{"compound": "AgCdTeBr", "space_group": "#160", "method": "r2SCAN+rVV10", "computed E_g^dir (with SOC) [eV]": 0.93}
{"compound": "Pt2GeO6", "space_group": "#12", "method": "r2SCAN+rVV10", "computed E_g^dir (with SOC) [eV]": 2.26}